Simulation summary

## ZrCuIn [P63mc]
HSE06 results
bulk modulus: 107 GPa

## Li2BaSe2 [P-3m1, no. 164]
PET-OMat-S (machine-learned potential) results
bulk modulus: 33 GPa

## ZrPtGa [P63/mmc, no. 194]
HSE06 results
bulk modulus: 159 GPa

## LaBiO2Br2 [P4mm, no. 99]
PET-OMAD-S (machine-learned potential) results
remark: doubtful: it relaxed to a cell whose proportions differ from the given one's by over 8%
bulk modulus: 44 GPa

## TiNbNi [Ima2]
PBEsol results
bulk modulus: 181 GPa

## NaLiZnSe2 [P3m1, no. 156]
LDA results
bulk modulus: 40 GPa

## PbGeSi3 [R3m, no. 160]
PBEsol results
bulk modulus: 64 GPa

## Ta2NbIn [P4/mmm, no. 123]
PBEsol results
bulk modulus: 163 GPa